{"compound": "Pd3Au4", "space_group": "Immm", "method": "MACE-MPA-0 (machine-learned potential)", "remark": "without LO-TO splitting", "top zone-centre optical mode [cm^-1]": 159}
{"compound": "In4 Ni1", "space_group": "Im-3m", "method": "GGA-PBEsol", "remark": "without LO-TO splitting", "top zone-centre optical mode [cm^-1]": 221}
{"compound": "ordered YSc0.5In0.5N2", "space_group": "Cmmm", "method": "GGA-PBEsol", "remark": "without LO-TO splitting", "top zone-centre optical mode [cm^-1]": 614}
{"compound": "Au1 Cd1 P1", "space_group": "P63/mmc", "method": "MACE-MPA-0 (machine-learned potential)", "remark": "without LO-TO splitting", "top zone-centre optical mode [cm^-1]": 217}
{"compound": "Ba1 O1 Sn1 Sr2", "space_group": "P4/mmm", "method": "GGA-PBEsol", "remark": "without LO-TO splitting", "top zone-centre optical mode [cm^-1]": 247}
{"compound": "AlSc2CSn", "space_group": "P4/mmm", "method": "PET-OMAD-S (machine-learned potential)", "remark": "without LO-TO splitting", "top zone-centre optical mode [cm^-1]": 749}
{"compound": "Cu2 Fe1 Pd1", "space_group": "I-4m2", "method": "EAM (force field)", "remark": "without LO-TO splitting", "top zone-centre optical mode [cm^-1]": 252}
{"compound": "Ni4 Si3 Sr2", "space_group": "I-4m2", "method": "PET-OMat-S (machine-learned potential)", "remark": "without LO-TO splitting", "top zone-centre optical mode [cm^-1]": 374}
{"compound": "triclinic tetrathiafulvalene (C6H4S4)", "system": "P = 1 GPa", "method": "r2SCAN+D3(BJ)", "remark": "without LO-TO splitting", "top zone-centre optical mode [cm^-1]": 3236}
{"compound": "CaAl2SnO6", "space_group": "P-3m1", "method": "MACE-MPA-0+D3(BJ) (machine-learned potential)", "remark": "without LO-TO splitting", "top zone-centre optical mode [cm^-1]": 871}
{"compound": "Al3 Co2", "space_group": "P-3m1", "method": "GGA-PBEsol", "remark": "without LO-TO splitting", "top zone-centre optical mode [cm^-1]": 392}
{"compound": "Fe1 Mn2 O6 Ti1", "space_group": "R3", "method": "PET-OMat-S (machine-learned potential)", "remark": "without LO-TO splitting", "top zone-centre optical mode [cm^-1]": 637}
{"compound": "SrRh4P3", "space_group": "P4/mmm", "method": "MACE-MPA-0 (machine-learned potential)", "remark": "without LO-TO splitting", "top zone-centre optical mode [cm^-1]": 345}
{"compound": "ordered Sn0.125Si0.875", "space_group": "P-4m2", "method": "vdW-DF-cx", "remark": "without LO-TO splitting", "top zone-centre optical mode [cm^-1]": 490}
{"compound": "As3 Cd1 Cs1 Zn3", "space_group": "Pmm2", "method": "GGA-PBEsol", "remark": "without LO-TO splitting", "top zone-centre optical mode [cm^-1]": 211}
{"compound": "In4GaN4As", "space_group": "I-4m2", "method": "GFN1-xTB (tight binding)", "remark": "without LO-TO splitting", "top zone-centre optical mode [cm^-1]": 448}
{"compound": "O1 P1 Se1", "space_group": "I4/mmm", "method": "GGA-PBEsol", "remark": "without LO-TO splitting", "top zone-centre optical mode [cm^-1]": 440}
{"compound": "C12H16Cl2CuN4O8", "space_group": "P-1", "method": "r2SCAN+D3(BJ)", "remark": "without LO-TO splitting", "top zone-centre optical mode [cm^-1]": 3502}
{"compound": "CaZn2O3", "space_group": "Immm", "method": "rigid-ion Morse (force field)", "remark": "without LO-TO splitting", "top zone-centre optical mode [cm^-1]": 698}
{"compound": "lithium orthotellurate", "space_group": "R-3", "method": "r2SCAN meta-GGA", "remark": "without LO-TO splitting", "top zone-centre optical mode [cm^-1]": 702}
{"compound": "Hf1 Ir1 Sn1", "space_group": "Pnma", "method": "PET-OMat-S (machine-learned potential)", "remark": "without LO-TO splitting", "top zone-centre optical mode [cm^-1]": 198}
{"compound": "Tl2LiTiCl6", "space_group": "P-3m1", "method": "SevenNet-0 (machine-learned potential)", "remark": "without LO-TO splitting", "top zone-centre optical mode [cm^-1]": 306}
{"compound": "CrRu5", "space_group": "P-62m", "method": "PET-OMat-S (machine-learned potential)", "remark": "without LO-TO splitting", "top zone-centre optical mode [cm^-1]": 254}
{"compound": "Al4 Co1 Ni1 Rh2", "space_group": "P4mm", "method": "PET-OMat-S (machine-learned potential)", "remark": "without LO-TO splitting", "top zone-centre optical mode [cm^-1]": 399}
{"compound": "Rh1 S2 Tl1", "space_group": "R3m", "method": "PET-OMAD-S (machine-learned potential)", "remark": "without LO-TO splitting", "top zone-centre optical mode [cm^-1]": 309}
{"compound": "Ag2NiCu2Al5", "space_group": "Cm", "method": "MACE-MPA-0 (machine-learned potential)", "remark": "without LO-TO splitting", "top zone-centre optical mode [cm^-1]": 357}
{"compound": "P4 Sc5 Se1", "space_group": "R-3m", "method": "GGA-PBEsol", "remark": "without LO-TO splitting", "top zone-centre optical mode [cm^-1]": 350}
{"compound": "Nb2 Ta5", "space_group": "I4/mmm", "method": "PET-OMAD-S (machine-learned potential)", "remark": "without LO-TO splitting", "top zone-centre optical mode [cm^-1]": 191}
{"compound": "NbNiMo4", "space_group": "Cmmm", "method": "HSE06 hybrid DFT", "remark": "without LO-TO splitting", "top zone-centre optical mode [cm^-1]": 256}
{"compound": "Ag2 S1 Si1 Te3 Zn1", "space_group": "P1", "method": "GGA-PBEsol", "remark": "without LO-TO splitting", "top zone-centre optical mode [cm^-1]": 434}
{"compound": "ZnFe2Se4", "space_group": "C2/m", "method": "PET-OMat-S (machine-learned potential)", "remark": "doubtful: it relaxed to a cell whose proportions differ from the given one's by over 8%; without LO-TO splitting", "top zone-centre optical mode [cm^-1]": 264}
{"compound": "C3 Nb2 V2", "space_group": "C2/m", "method": "MACE-MPA-0 (machine-learned potential)", "remark": "without LO-TO splitting", "top zone-centre optical mode [cm^-1]": 672}